First-principles data

With MS0, we obtain for Si(W) in cubic WAl12 (Im-3, no. 204) (1 in 4) a density of states within about 0.4 eV of the Fermi level of 0.306 states/eV per atom.

With r2SCAN, we obtain for Ni(Zn) in hexagonal LaPt2Zn3 (P6/mmm, no. 191) (1 in 18) a density of states within about 0.4 eV of the Fermi level of 0.441 states/eV per atom.

Calculations on Au(Ag) in hexagonal AgIn (P6/mmm, no. 191) (1 in 18) with r2SCAN yield a density of states within about 0.4 eV of the Fermi level of 0.340 states/eV per atom.

Calculations on hexagonal Sr5Ca (P-62m, no. 189) with LDA yield a density of states within about 0.4 eV of the Fermi level of 1.563 states/eV per atom.